Calculated properties

cubic AlZr3 in Pm-3m by r2SCAN + Boltzmann transport (remark: this method missed its lab check) => electron mean free path at 295 K, as ρλ over the phonon-limited resistivity 4.08 nm, current-weighted electron mean free path at 295 K 4.39 nm
CHCHCCH adsorbed on Ru(10-11) by RPBE//rev-vdW-DF2 (remark: the same calculation in rev-vdW-DF2 missed its lab check) => formation energy (against CH4(g) and H2(g)) 4.50 eV
amorphous SiO2 with 4.1 OH per nm², reaction O-H* + MoCl5 → O-MoCl4* + HCl at a full inhibitor layer of acetic acid (bound by AcOH + OH* → C2H3O2* + H2O; 3.4 per nm²), 1.45 nm² cell, gas at 10 Pa by transition-state theory on optB88-vdW//r2SCAN+rVV10 (remark: not checked against measurements; one patch of a glass that a learned potential made; the slab has a lower form; with estimated vibrations) => log10 of the net rate per site in s⁻¹, ignoring competing reactions (250 °C) -12.2, log10 of the net rate per site in s⁻¹, ignoring competing reactions (400 °C) -9.6, log10 of the net rate per site in s⁻¹, ignoring competing reactions (550 °C) -7.9
a 3-layer stack of WSe2 in AbA BcB CaC stacking, sites lettered from the bottom, anions in capitals by HSE06 on r2SCAN+rVV10 geometries (remark: not checked against measurements) => computed band gap 1.77 eV
amorphous 1:3:2 indium-gallium-zinc oxide, O atom (bonded to 1 In and 3 Zn; 2.67 Å from the defect) at interstitial H (charge -1; as H on metal; nearest metals Zn at 1.8 Å, In at 1.9 Å, Ga at 2.7 Å, In at 3.2 Å and Ga at 3.2 Å) by r2SCAN (remark: not checked against measurements; a learned potential made the glass; usually not the lowest form at this charge; without the cell's charged background, about 0.2 eV higher per unit of positive charge; with the core hole its sign may differ) => initial-state O 1s binding-energy shift (relative to its element's mean in the defect-free film) -0.28 eV, initial-state O 1s binding-energy shift (relative to the same atom without the defect) -0.01 eV
cubic RhAl (rhodium aluminide) in Pm-3m, randomly distributed Ru_Rh substitutional defects, mean over directions with stationary atoms, defect-to-lattice-site ratio 6.1:100, or 12% of the rhodium positions by PBEsol + Kubo-Greenwood (remark: not checked against measurements; over 15% unsure, as the sampled cells differ; the extrapolation to zero broadening is over 20% unsure) => residual resistivity 9.2 μΩ cm, residual resistivity per defect concentration 1.5 μΩ cm per % of sites
Co(0001) with adsorbed CH3C(CH2)OH by r2SCAN+rVV10//rev-vdW-DF2 (remark: the same calculation in rev-vdW-DF2 missed its lab check on binding energies) => harmonic free energy of adsorption at 10 Pa (200 °C) 0.01 eV, harmonic free energy of adsorption at 10 Pa (300 °C) 0.29 eV, harmonic free energy of adsorption at 10 Pa (400 °C) 0.56 eV
surface-bound atomic phosphorus on rhodium (110), P coverage 1.6 atoms/nm², lowest-energy site by BEEF-vdW on rescaled rev-vdW-DF2 geometries (remark: the same calculation in rev-vdW-DF2 missed its lab check on pure metals) => adsorption energy (P taken from gaseous PH3 minus 3/2 H2, negative if exothermic) -2.42 eV
bare W(110), reaction MoCl5 → MoCl4* + Cl* at a full inhibitor layer of hexafluoroacetylacetone (enol) (bound by Hhfac → C5HO2F6* + ½ H2; 2.0 per nm²), less one molecule per cell,, 1.48 nm² cell, gas at 10 Pa by transition-state theory on r2SCAN+rVV10 (remark: not checked against measurements; from a constrained structure, not a true saddle; with estimated vibrations) => log10 of the net rate per site in s⁻¹, ignoring competing reactions (250 °C) 4.1, log10 of the net rate per site in s⁻¹, ignoring competing reactions (400 °C) 3.9, log10 of the net rate per site in s⁻¹, ignoring competing reactions (550 °C) 3.6
gaseous ZnCl(NH2)⁻, doublet, anion of: amidochlorozinc by ωB97X-D3(BJ) => zero-point energy 0.675 eV, lowest harmonic wavenumber 109 cm-1, highest harmonic wavenumber 3603 cm-1
hydrogenated amorphous silicon carbide (SiC:H) with 42% H (modelled as Si40C44H60), one CH4 molecule, at one cell's bottleneck, centred 1.1 Å from the nearest atom of the undisturbed glass, closest contact H to H 1.73 Å, at the transition state by r2SCAN+rVV10 (remark: the glass is a bond-switching model) => harmonic wavenumber of the guest with the glass held still (7th highest mode) 1370 cm-1, harmonic wavenumber of the guest with the glass held still (8th highest mode) 1340 cm-1, harmonic wavenumber of the guest with the glass held still (9th highest mode) 1330 cm-1, harmonic wavenumber of the guest with the glass held still (10th highest mode) 740 cm-1, harmonic wavenumber of the guest with the glass held still (11th highest mode) 500 cm-1, harmonic wavenumber of the guest with the glass held still (12th highest mode) 430 cm-1
HF/a-InGaZnO4 (coverage 7.7 nm⁻², clean starting surface), surface unit cell of 1.16 nm² by r2SCAN+rVV10 (remark: a rebuilt layer, which a real surface needn't reach; one patch of a glass that a learned potential made) => mean Bader charge (added F bonded to 1 Ga and 1 Zn) -0.76 e, mean F-Zn bond length (added F bonded to 1 Ga and 1 Zn) 2.089 Å, mean F-Ga bond length (added F bonded to 1 Ga and 1 Zn) 1.858 Å